HSE06+D3(BJ) predicts that C6H16O4P2 in P-1, No. 2 has an electron effective mass m* of 1.07 m_e.
rSCAN gives Y3In2N5 in Immm, No. 71 an electron effective mass m* of 0.18 m_e.
HSE06+D3(BJ) gives Au2AlGaSe4 in I222 an electron effective mass m* of 0.29 m_e.
HSE06 hybrid DFT predicts that AgInSnTe4 in I-4, No. 82 has an electron effective mass m* of 0.13 m_e.
DFT (PBEsol) predicts that In2Al3AsP4 in R3m, No. 160 has an electron effective mass m* of 0.35 m_e.
DFT (PBEsol) predicts that Na3Mn2BiO6 in C2, No. 5 has an electron effective mass m* of 1.62 m_e.
r2SCAN meta-GGA gives BaAl4Se7 in C2/c, No. 15 an electron effective mass m* of 0.29 m_e.
r²SCAN+D3(BJ) predicts that CHI3 in P6_3, No. 173 (at a pressure of 3 GPa) has an electron effective mass m* of 1.50 m_e.
r2SCAN meta-GGA gives SrCu2SiS4 in P-42c, No. 112 (at a pressure of 3 GPa) (remark: doubtful) an electron effective mass m* of 0.42 m_e.
r2SCAN meta-GGA predicts that scandium dioxide (ScO2) in C2/m, No. 12 (+1.2% equibiaxial strain in (001)) has an electron effective mass m* of 1.61 m_e.
SG4 predicts that xenon dibromide (XeBr2) in I4/mmm, No. 139 (remark: doubtful) has an electron effective mass m* of 0.89 m_e.
HSE06 hybrid DFT gives Tl2PdF3Br in Amm2, No. 38 (sheared by +2.25% between the [001] and [100] axes) an electron effective mass m* of 0.83 m_e.
rMS-RPBEl predicts that LiAgPb2S3 in Cm has an electron effective mass m* of 0.26 m_e.
mBJ predicts that SrZn2O3 in Immm has an electron effective mass m* of 0.39 m_e.
r2SCAN meta-GGA predicts that Na2ScAsSe2S2 in P2/m, No. 10 (remark: doubtful) has an electron effective mass m* of 0.29 m_e.
rVV10 predicts that C2N2Te3 in Pnma, No. 62 has an electron effective mass m* of 0.64 m_e.
HSE06 hybrid DFT gives CaO2 in Pna21 an electron effective mass m* of 1.59 m_e.
HISS predicts that NpI3 in P63/m has an electron effective mass m* of 0.64 m_e.
HSE06+D3 predicts that carbon diselenide (CSe2) in P4_2/mnm, No. 136 has an electron effective mass m* of 1.22 m_e.
r2SCAN meta-GGA gives LiHfIrSn in F-43m, No. 216 an electron effective mass m* of 4.79 m_e.
rev-vdW-DF2 predicts that Hf2Pt3SSe9 in Cm, No. 8 (remark: doubtful: the gap is so narrow that the bands may be inverted) has an electron effective mass m* of 0.66 m_e.
HSE06+D3 predicts that BiNS2F6 in Cmmm, No. 65 (remark: doubtful) has an electron effective mass m* of 1.22 m_e.
HSE06 hybrid DFT gives Mg2ZrPbO6 in R3, No. 146 (+3% (0001) biaxial strain, out-of-plane dimension fixed) an electron effective mass m* of 0.53 m_e.
HSE06 hybrid DFT predicts that K2HgSnSe4 in I-42m has an electron effective mass m* of 0.25 m_e.
DFT (PBEsol) gives RbTeO4F in P-1, No. 2 an electron effective mass m* of 1.41 m_e.
rVV10 gives CH3N3O2S in P-1 an electron effective mass m* of 4.61 m_e.
TASK gives HfGeN2O in Cc (-1.5% biaxial strain in the (001) plane, other dimensions held) an electron effective mass m* of 1.89 m_e.
rev-vdW-DF2 gives TlH2N in P2_1/m, No. 11 (+0.5% equibiaxial strain in (001)) an electron effective mass m* of 0.34 m_e.
r²SCAN+D3(BJ)-ATM predicts that C3H9ISn in P2_1/m, No. 11 (remark: doubtful) has an electron effective mass m* of 0.86 m_e.
r2SCAN meta-GGA gives carbon (C) in C2/m, No. 12 (under uniaxial strain of -1% in the [100] direction) an electron effective mass m* of 0.42 m_e. Experimentally, unstrained C (diamond, Fd-3m) has an electron mass of 0.386 m_e (single crystal, conductivity, time-resolved cyclotron resonance).
optB86b-vdW gives zirconium trisulfide (ZrS3) in Cmcm, No. 63 (at a pressure of 1.5 GPa) an electron effective mass m* of 0.75 m_e.
DFT (PBEsol) gives ordered BaI1.5Br0.5 in P-3m1, No. 164 (remark: doubtful: two programs disagree under PBEsol) an electron effective mass m* of 0.40 m_e.